DFT results

| compound | space group | system | theory | remark | work function Φ [eV] |
|---|---|---|---|---|---|
| Cu2Al | - | (001) film, about 11 Å thick, with Sn for the outermost Al | DFT-PBEsol | - | 4.45 |
| BiAu | - | (110) surface slab, about 10 Å thick, with Pd for the outermost Au | DFT-PBEsol | - | 4.33 |
| In<sub>2</sub>CuPd<sub>8</sub> | C2/m | (100) slab, 20.0 Å film | N12 | - | 4.06 |
| SnGeIn4Te8 | C2/m | sheet, 1 layer | HISS | doubtful: this k-mesh is coarse for a metal | 5.37 |
| CuCo<sub>4</sub>Se<sub>8</sub> | F-43m | (001) slab, 9.8 Å film | DFT-r2SCAN | - | 5.54 |
| ScB<sub>4</sub> | P4/mbm | (100) slab, 3.5 Å film | DFT-PBEsol | - | 4.28 |
| Al<sub>2</sub>PdLa<sub>2</sub> | C2/m | (001) slab, 9.2 Å film | r2SCAN+SOC | doubtful: the cells may differ in a second way, such as a distortion that only some of them made, so their differences needn't come from the stated change | 2.90 |
| AgPt<sub>5</sub> | P4/mmm | (110) slab, 5.9 Å film | DFT-r2SCAN | - | 5.43 |
| Ga<sub>2</sub>IrBa | R-3m | (11-20) slab, 6.4 Å film | DFT-HSE06 | - | 3.19 |
| Al<sub>4</sub>Mo<sub>2</sub>Sc | I4/mmm | (101) slab, 12.3 Å film | DFT-HSE06 | - | 4.54 |
| NbRu3 | P63/mmc | (0001) surface, 8.7 Å film | rMS-RPBEl | - | 4.33 |
| Pd<sub>2</sub>LuSi | Pnma | (100) slab, 3.6 Å film | DFT-r2SCAN | - | 4.08 |
| SnZrScC | P-6m2 | (11-20) slab, 8.3 Å film | BEEF-vdW | - | 3.62 |
| Y<sub>4</sub>SiGeS<sub>2</sub> | I-4m2 | (100) slab, 8.5 Å film | SG4 | - | 3.54 |
| AgY<sub>3</sub>Mg<sub>2</sub> | P4/mmm | (110) slab, 7.8 Å film | BLYP | - | 2.41 |
| HRhS<sub>2</sub> | - | As incorporated on the S sublattice (As<sub>S</sub>) (4-fold site) in a sheet, 1 in 16 | DFT-HSE06 | doubtful | 5.94 |
| Hf<sub>5</sub>N<sub>4</sub> | I4/m | (001) slab, 9.1 Å film | r2SCAN+SOC | - | 2.83 |
| AlCo<sub>2</sub>Si | Fm-3m | (110) slab, 5.9 Å film | DFT-HSE06 | doubtful | 4.58 |
| Au<sub>2</sub>Zr | - | (100) surface slab, about 7 Å thick | DFT-HSE06 | - | 4.03 |
| ScZrNi2 | Fm-3m | (110) surface, 8.9 Å film | GAM | - | 3.46 |
| Ti2TaMn3 | P4/mmm | (110) surface, 8.4 Å film | N12 | - | 4.34 |
| NiMg<sub>5</sub> | P4/mmm | (110) slab, 8.8 Å film | TASK | - | 3.58 |
| Pt3Cu | R-3m | (11-20) surface, 8.2 Å film | r2SCAN+SOC | - | 5.12 |
| Ti3AsSe3 | P63/m | (11-20) surface, 9.8 Å film | DFT-r2SCAN | - | 4.38 |